First-principles data

HSE06 run on LaY5Sc2O12 [P1] finished: calculated E_g = 5.99 eV